Simulation summary

DFT-PBEsol predicts that RbBaAs (F-43m) (remark: doubtful) has a hole mass (harmonic mean over directions) of 1.077 m_e.
DFT (r2SCAN) gives Cu8Ga (I4/mmm) a density of states within about 0.2 eV of the Fermi level of 0.314 states/eV per atom.